Crystal & Symmetry & Case & Theory & Remark & ¹⁷⁷Hf isotropic hyperfine parameter a_iso [MHz] & Dipolar ¹⁷⁷Hf hyperfine coupling constant T (A∥ = a_iso + 2T) [MHz] \\
\hline
monoclinic HfO2 & P21/c & La on Hf's site next to Ta on Hf's site, charge -1, spin 1/2, about C1 symmetry, nucleus: Hf with 7 O at 2.05 to 2.23 Å, 3.39 Å from the atom with the most spin & DFT-HSE06 & hardly checked against measurements for such a metal; the isotropic part lacks core polarization & 21.5 & -0.40 \\